Within r²SCAN+rVV10, the reaction [C2H3O2]* + Hf(MeCp)2Me(OMe) → Me* + [C2H3O2]Hf(MeCp)2(OMe) (Hf(MeCp)2Me(OMe) = methoxo(methyl)bis(methylcyclopentadienyl)hafnium) at a full inhibitor layer of acetic acid (bound by AcOH + OH* → C2H3O2* + H2O; 3.4 per nm²), less one molecule per cell, on a-SiO$_2$ with an OH site density of 4.1 sites/nm² (A = 1.45 nm² per cell) (remark: an unconfirmed saddle; one patch of a glass that a learned potential made; the slab has a lower form) is found to have a transition-state Hf–O distance (reacting atoms) of 3.73 Å, a transition-state C–Si distance (reacting atoms) of 2.48 Å, a transition-state Hf–C distance (reacting atoms) of 2.43 Å and a transition-state O–Si distance (reacting atoms) of 1.69 Å.
the gas-phase dissociation GeMe2(iPr)⁺ → GeMe(iPr)⁺ + CH3 was studied in ωB97M-V//ωB97X-D3(BJ) (remark: not checked against measurements), where its energy of dissociation at 0 K equals 3.46 eV.
A Ga atom (bonded to 4 O at 1.80 to 1.85 Å) (the lower in coupling of 2 such) in amorphous In-Ga-Zn oxide (In:Ga:Zn = 1:2:1) (defect-free, quenched sample 3) was studied in r²SCAN with semicore states (remark: such values missed their lab check; a learned potential made the glass), where its gallium-71 quadrupolar coupling C_Q equals -12.6 MHz.
Within DD-r²SCAN, S substituting for Si (S$_\text{Si}$) in 4H-SiC (#186) (quasi-cubic Si site, spin moment 1 μB in charge state +1 and 0 μB in charge state 0) (remark: the same atoms are lower as another defect; such barriers missed their lab check, and real ones can be far lower) is found to have a nonradiative electron capture barrier in the Marcus approximation, charge state +1 before capture of 0.24 eV, a classical hole capture barrier at charge 0 from the configuration coordinate diagram of 2.34 eV and a Marcus barrier for hole capture in charge state 0 of 2.16 eV.
Within r2SCAN, Si at the coincidence interface of Rh(111) with N-terminated WC-type TaN(0001) (most stable site, one solute atom per 1.00 nm², matched at 16:13 surface cells, rotated by 13.9°, TaN strained by 1.5% and 1.5%) (remark: an idealized interface, with no sites tried inside the TaN) is found to have a distance from the Si solute to the nearest N atom of 1.80 Å, a net atomic charge of the Si solute (Bader) of 1.24 e and a Voronoi cell volume of the Si solute of 12.2 Å3.
a Si dangling bond (backed by three Si) near the interface of HfO2/SiO2 on Si(001) (0.6 Å into the Si from interface 4, the lower (001) face of Si against SiO2, total charge 0, reaction: Si• + H2 → Si-H + H) was studied in LC-ωPBE + transition-state theory with a kT/h prefactor (remark: one path at one site in one model; the released atom ends up bonded, not free; an end point may not be fully relaxed; more than one step, with one saddle converged; the same calculation in HSE06 missed its lab check), where its log10 k$_f$ (k$_f$ in s⁻¹, ZPE-corrected) at 125 °C equals 1.4 and its log10 k$_f$ (k$_f$ in s⁻¹, ZPE-corrected) at 400 °C equals 6.4.
Within r²SCAN-D4//PBE0-D3(BJ), the gas-phase reaction GaEt3(thf) → GaEt3 + THF (thf: tetrahydrofuran) (remark: this method missed its lab check) is found to have a bond-breaking enthalpy at 298 K of 59.9 kJ/mol.
Within LAK on r²SCAN geometries, a Zn atom (bonded to 5 O at 2.02 to 2.10 Å) in a-InGaZnO$_4$ (cooling rate 3 K/ps) (no defects, quench #3) (remark: such values missed their lab check; a learned potential made the glass) is found to have a ⁶⁷Zn NQCC (C_Q) of 14.8 MHz.
rutile TiO$_2$ with 1 Ti replaced by Ga and 1 by Ta in a supercell of 16 formula units (lowest arrangement found, stress-free, space group Fmmm) was studied in PBEsol (remark: not checked against measurements; its symmetry isn't settled; a negative frequency is imaginary), where its lowest Γ-point optical phonon frequency (48-atom cell, no LO-TO splitting) equals -10 cm-1 and its Gamma-point frequency of the top optical branch (48-atom cell, nonanalytic term omitted) equals 814 cm-1.
the gas-phase dissociation NbEtF4⁻ → NbEtF3⁻ + F was studied in ωB97M-V//ωB97X-D3(BJ) (remark: not checked against measurements; a ground state's spin is unsure), where its energy of dissociation at 0 K equals 5.99 eV.
Within ωB97M-V//ωB97X-D3(BJ), the gas-phase dissociation SiF2(OMe) → SiF(OMe) + F (remark: not checked against measurements) is found to have a D_0 of 4.28 eV.
A surface Si atom (bonded to 3 Si, and to Al of the adsorbate; 0.2 Å below the adsorbate-free surface's top heavy atom) beside intact adsorbed AlMe2(OiPr) on clean Si(100)-p(2×2) with buckled dimers (surface coverage 0.85 nm⁻²) was studied in r²SCAN ΔSCF on r²SCAN+rVV10 geometries (remark: its lab check passed, but had no case like this; at best metastable, as a reacted form is lower), where its BE(Si 2p3/2) relative to E$_{vac}$ of the surface prior to adsorption (single-line experimental calibration) equals 103.83 eV, its Si 2p3/2 relative binding energy (substrate line set to zero) equals -0.42 eV, its initial-state term of ΔE$_B$(Si 2p3/2) relative to the substrate line equals -0.46 eV and its Si 2p3/2 final-state shift vs. the substrate line equals 0.04 eV.